Calculated properties

amorphous oxide of Ga and Zn in the atomic ratio 1:1, Ga atom (neighbours O at 1.81, 1.85, 1.93 and 1.97 Å; nearest metal Ga at 3.07 Å; 2.13 Å from the defect) at an O vacancy (charge +1; the missing O was bonded to 1 Ga and 3 Zn; nearest metals Zn at 1.9 Å, Zn at 2.0 Å, Zn at 2.1 Å, Ga at 2.1 Å and Ga at 3.2 Å)
functional: DFT (r2SCAN)
remark: a learned potential made the glass; this form is never the stable one in HSE06
integrated s spin density within the atom's PAW sphere: 0.003 electrons
p-orbital spin population in the atom's PAW sphere: 0.002 electrons
spin-up minus spin-down d occupation in the atom's PAW sphere: 0.002 electrons